Computed values

SrZnOS (space group P63mc, hexagonal) by r2SCAN with spin-orbit coupling => Rashba coefficient of the conduction edge in r2SCAN 0.02 eV Å, valley splitting of the valence edge in r2SCAN 0.000 meV